Q: What does HSE06 hybrid DFT give for an N dangling bond (backed by two Si and one Ga) with added H near the interface of Si3N4 on the polar faces of Al0.25Ga0.75N (1.4 Å into the amorphous Si3N4 from interface 1, the metal face, (0001), of Al0.25Ga0.75N against Si3N4) (remark: one site in one model; a lower structure may be missing; not checked against measurements)?
A: The E_bind(H) referenced to H interstitial 5.7 Å deep in a-Si3N4, EF = (EV + EC)/2 of Al0.25Ga0.75N, positive for binding is 1.22 eV.